the aqueous cleavage of the Ti-O bond of Ti(OH)3-OTi(OH)3 (a cluster model of TiO2) by F⁻, 1 further explicit water, etchant at 1 mol/L, an alternative to the lowest path found, a path on which the metal first binds the new group
functional: ωB97M-V/C-PCM//B3LYP-D4
remark: this method missed its lab check; the metal has fewer neighbors than in many solids, so may react far more easily than its film; the metal may hold too few waters; with so few waters the barrier may be far off; ωB97M-V's barriers on metals are below measured ones; forms with a further bridge, which can be much lower, were left out
ΔG‡ at 25 °C (maximum rise in G from the reactants or any prior minimum): 66.3 kJ/mol

aqueous-phase hydrolysis of the Ge-Si linkage by H3O⁺ in the GeH2(OH)-SiH3 cluster representing SiGe, 3 additional explicit water molecules, 1 M etchant, associative pathway, not the lowest path found
functional: ωB97M-V/C-PCM//B3LYP-D4
remark: this method missed its lab check; rough, as a constrained structure stands in for a saddle; probably too high, as the hydronium must stay beside the bond; ωB97M-V's barriers for Ge and SiGe are far above those from measured etch rates
ΔG‡ at 25 °C (maximum rise in G from the reactants or any prior minimum): 217.2 kJ/mol

aqueous-phase scission of the silicon–oxygen bond in Si(OH)2F-OSiH3 (a molecular model for SiO2) by HF, microsolvated with 1 extra H2O, 1 mol·L⁻¹ etchant, associative (via adduct)
functional: ωB97M-V/SMD//B3LYP-D4
remark: this method missed its lab check
ΔG‡ at 25 °C (maximum rise in G from the reactants or any prior minimum): 57.4 kJ/mol
log10 of the pseudo-first-order Eyring rate constant per bond in s⁻¹ at 25 °C and 1 mol/L etchant: 2.7
log_10 of the per-bond second-order Eyring rate constant (M⁻¹ s⁻¹) at 25 °C in the dilute limit: 2.7

F⁻ attack, with NH4⁺, on the Si-Si bond of Si(OH)2-Si in water, at an edge site of a ten-atom Si cluster capped with H that models a Si(100) surface, explicit solvation by 3 extra waters, 1 molar etchant in preassociated form, associative channel
functional: ωB97M-V/C-PCM//B3LYP-D4
remark: this method missed its lab check
ΔG‡ at 25 °C (maximum rise in G from the reactants or any prior minimum): 42.1 kJ/mol
log10(k_Eyring/s⁻¹) per bond at 25 °C with 1 mol/L pre-associated etchant: 5.4

the aqueous cleavage of the Si-H bond of Si(OSiH3)2(SiH3)-H (a cluster model of silicon's native oxide) by water (helped by H3PO4), 3 further explicit waters, etchant at 1 mol/L, associative path
functional: r2SCAN-D4/SMD//B3LYP-D4
remark: this method missed its lab check
ΔG‡ at 25 °C (maximum rise in G from the reactants or any prior minimum): 79.2 kJ/mol
log10 of the pseudo-first-order Eyring rate constant per bond in s⁻¹ at 25 °C and 1 mol/L etchant: -1.1

the aqueous cleavage of the Ge-Ge bond of Ge(OH)3-GeH3 (a cluster model of germanium) by water (helped by H3PO4), 3 further explicit waters, etchant at 1 mol/L, an alternative to the lowest path found, associative path
functional: PBE0-D3(BJ)/SMD//B3LYP-D4
remark: this method missed its lab check; ωB97M-V's barriers for Ge and SiGe are far above those from measured etch rates
ΔG‡ at 25 °C (maximum rise in G from the reactants or any prior minimum): 161.2 kJ/mol

NH3-induced splitting of the Si–N bond in a water-solvated silicon nitride cluster (Si(NHSiH3)3-NH2), 1 M etchant, 3 more waters treated explicitly, associative channel
functional: LC-ωPBE-D3(BJ)/SMD//B3LYP-D4
remark: this method missed its lab check; ωB97M-V's Si-N barriers are far below those from measured etch rates
ΔG‡ at 25 °C (maximum rise in G from the reactants or any prior minimum): 68.4 kJ/mol
log10 of the pseudo-first-order Eyring rate constant per bond in s⁻¹ at 25 °C and 1 mol/L etchant: 0.8

Si–N bond-breaking reaction of Si(NHSiH3)(NH2)2-NH2 (a cluster representing silicon nitride) with F⁻ and NH4⁺ in water, 1 M pre-complexed etchant, +3 explicit H2O, associative route, alternative to the lowest route found
functional: LC-ωPBE-D3(BJ)/SMD//B3LYP-D4
remark: this method missed its lab check; ωB97M-V's Si-N barriers are far below those from measured etch rates
ΔG‡ at 25 °C (maximum rise in G from the reactants or any prior minimum): 42.9 kJ/mol